Computed values

When Heusler Pd2ZrAl (Fm-3m) is calculated with B3LYP, the formation energy is -0.9 eV/atom.
We ran RPBE on CsCl-type TlBr (Pm-3m) and found that its formation energy is -0.9 eV/atom. In experiments on it, the formation enthalpy is -172 kJ/mol, or -0.891 eV/atom (298 K).
We ran vdW-DF3-opt2 on LaVO4 (P21/c) and found that its formation energy is -3.2 eV/atom.
We ran rev-vdW-DF2 on InP and found that its formation energy is -0.2 eV/atom. In the lab, InP (F-43m) shows a formation enthalpy of -88.7 kJ/mol (298 K).
When HfAu2 (I4/mmm) is calculated with HSE06, corrected for spin-orbit coupling, the formation energy is -0.6 eV/atom.
We ran PBE0 on PbO (P4/nmm) and found that its formation energy is -1.1 eV/atom. In the lab, it shows a formation enthalpy of -218.9 kJ/mol (red, 298 K).
When alpha-SnSe (Pnma) is calculated with PBE+D3, the formation energy is -0.5 eV/atom. As measured, SnSe (Pnma) has a formation enthalpy of -21.5 kcal/mol (298 K).
We ran r2SCAN on tetragonal Heusler Rh2FeSn and found that its formation energy is -0.4 eV/atom.